Calculated properties

Calculations on monoclinic AlGa3SbPAs2 (Pm) with GW (G0W0@PBE) yield a calculated electronic band gap of 1.08 eV.
Calculations on germanium incorporated on the aluminum sublattice (5-fold site) in rhombohedral aluminum(III) oxide (R3m) (1 out of 14) with PBE (remark: doubtful) yield a cell spin magnetic moment of 0.925 Bohr magnetons and a largest single-site spin moment (m_max) of 0.264 Bohr magnetons.
With rVV10, we obtain for orthorhombic GeS (Pnma) a calculated electronic band gap of 1.34 eV. Experimentally, it has a band gap of 1.6 eV.
With PBE, we obtain for magnesium incorporated on the aluminum sublattice in delafossite silver aluminium oxide (R-3m) (1 out of 7) a cell spin magnetic moment of 1 Bohr magnetons and a largest single-site spin moment (m_max) of 0.073 Bohr magnetons.
Calculations on vanadium incorporated on the titanium sublattice in tetragonal HfTiCN (I-4m2) (1 out of 8) with r2SCAN yield a substitution energy E_sub of 1.59 eV.
With PBE, we obtain for the (100) surface of In2GaAs2Sb (Imm2) (8.8 Å film) an ionization energy of 4.85 eV.
With HSE06, we obtain for the CuPt-ordered In2PAs(11-20) surface (6.3 Å thick) a calculated Eg (direct) of 1.403 eV.
With PBEsol, we obtain for the (11-20) surface of GaInAsBi (R3m) (4.5 Å film) (remark: doubtful: it includes the strain energy of another functional's geometry) an E_surf of 0.41 J/m2.
With PBE, we obtain for InAlGaN3 (Cm) (remark: doubtful) a hole conductivity effective mass (directional harmonic mean) of 0.480 m₀.
Calculations on Co3ZnSi5 (P3m1) with PBE yield an elastic constant C33 of 185.5 GPa and an elastic constant C44 of 50.85 GPa.
With PBE+U, we obtain for the β-manganese(II) pyrovanadate(1 1 0) surface (10.2 Å thick) a largest single-site spin moment (m_max) of 4.633 Bohr magnetons.
With r2SCAN, we obtain for orthorhombic Sc2YN3 (Immm) a heat of formation of -2.06 eV/atom.
With LDA, we obtain for a neutral missing oxygen atom in tetragonal GeSiO4 (I-4) (30-atom cell, μi = μi(pure element)) (remark: doubtful: it includes the strain energy of another functional's geometry) an E_f of 4.23 eV.
Calculations on orthorhombic TiHfSiGe (Pmmm) with PBE yield an electronic DOS in a window of about ±0.4 eV centered on the Fermi energy of 0.585 states/eV per atom and an excess enthalpy over a mechanical mixture of Pmmm Ti2SiGe and Pmmm Hf2SiGe of 30.22 meV/atom.
With PET-OMAD-S (machine-learned potential), we obtain for trigonal WTaC (P3m1) a heat of formation of -0.37 eV/atom.
Calculations on the monoclinic GaIn5As6(0 1 0) surface (Cm) (13.0 Å thick) with PBE yield a calculated electronic band gap of 0.47 eV.
Calculations on tetragonal magnesium germanium diphosphide (I-42d) with r2SCAN yield a calculated electronic band gap of 1.74 eV. In the lab, MgGeP2 (sphalerite, F-43m) shows a band gap of 2.0 eV.
Calculations on monoclinic SrLiSbS3 (P2_1/c) with PBE yield a closest atom–atom distance of 2.459 Å.
Calculations on orthorhombic ZrCo2Si2 (Fmmm) with PBEsol yield a volume per atom of 13.1 A^3/atom.
With PBEsol, we obtain for tetragonal ScSiGeNbO8 (I-4m2) a heat of formation of -2.70 eV/atom.
With PBE, we obtain for W2MoSi6 (Immm) an electronic DOS in a window of about ±0.4 eV centered on the Fermi energy of 0.134 states/eV per atom.
With revPBE+D3(BJ), we obtain for the (100) surface of Ga2BAs3 (Imm2) (7.6 Å film) (remark: doubtful: it includes the strain energy of another functional's geometry) an E_surf of 0.97 J/m2.
Calculations on the rhombohedral Zn2Cd3S3Se2(11-20) surface (R3m) (6.1 Å thick) with SCAN (remark: doubtful: it includes the strain energy of another functional's geometry) yield an E_surf of 0.48 J/m2.
Calculations on the tetragonal Sc4YN5(0 0 1) surface (I4/m) (4.6 Å thick) with PBE yield a calculated electronic band gap of 0.58 eV.